DFT results

Calculations on orthorhombic BiGe2Sr2 [Cmmm] with r2SCAN+rVV10 yield a Re ε_r at 633 nm wavelength of 5.5 and an ε_2 at 633 nm of 12. Calculations on hexagonal GaMnTi [P63/mmc] with DFT-r2SCAN yield a shear modulus G of 68.9 GPa, a tensile modulus of 170 GPa, a transverse contraction ratio of 0.23, a mass density of 6.35 g/cm³, a bulk modulus (K) of 105 GPa and a universal anisotropy of 0.46. Calculations on cubic Ga3LaRu [Pm-3m] with DFT-r2SCAN yield a Bader volume averaged over La sites of 20.6 Å³, a Bader volume averaged over Ru sites of 20.4 Å³ and a Bader volume averaged over Ga sites of 18.0 Å³. Calculations on orthorhombic CrIr2Ti3 [Cmmm] with DFT-r2SCAN yield a R at λ = 450 nm of 56 %, a R at λ = 550 nm of 63 %, a R at λ = 633 nm of 62 % and a R at λ = 650 nm of 62 %. Calculations on orthorhombic NO4Y [Pcca] with r2SCAN+rVV10 yield a shortest N–O bond length of 1.19 angstrom and a shortest Y–O bond length of 2.20 angstrom. Calculations on cubic Ba4MnO12Ta3 [Im-3m] with r2SCAN+U yield an electron occupation of the 5p subshell per barium atom of 5.9, a band center ε_5p − E_F of occupied Ba states of -14.23 eV, an electron occupation of the 3d subshell per manganese atom of 5.2, a band center ε_3d − E_F of occupied Mn states of -4.16 eV, an electron occupation of the 5d subshell per tantalum atom of 2.5 and a band center ε_5d − E_F of occupied Ta states of -6.81 eV. With DFT-r2SCAN, we obtain for orthorhombic Ga2Hf3Ir2NiZn [Amm2] a D(E_F) with spin-orbit interaction of 0.67 per eV per atom. With DFT-HSE06, we obtain for CsNiP3O9 [R3] a max abs(m) in Ni atomic spheres of 1.76 μB. With DFT-HSE06, we obtain for tetragonal CsH4K3 [I4/mmm] a theoretical band gap of 3.52 eV. With r2SCAN+rVV10, we obtain for tetragonal Bi4Br2O9Po2 [P4mm] an energy above the convex hull of 27 meV/atom, an E_coh of 3.82 eV per atom, a mass density of 8.93 g/cm³ and an energy of formation including the spin-orbit interaction of -1.069 eV per atom. Calculations on rhombohedral AuBaGa2 [R-3m] with DFT-r2SCAN yield a D(E_F) of 0.68 per eV per atom. Calculations on orthorhombic AuH4K3 [Pmmn] with r2SCAN shifted to the HSE06 gap yield a photon energy hν at the 1 per micron onset of direct absorption of 3.16 eV, a theoretical absorption onset relative to the band gap of 0.14 eV, a photon energy hν at the 10 per micron onset of direct absorption of 3.48 eV, a 589 nm absorption coefficient due to k-conserving transitions of 0.00 per μm and an ideal solar cell efficiency η (thickness L = 0.5 μm, direct absorption) of 2.9 %.